Computed values

* VTaB2 (Pm): TASK computed E_g 0.00 eV
* InTeS2 (R-3m): DFT-r2SCAN V/N 25.6 Å³/atom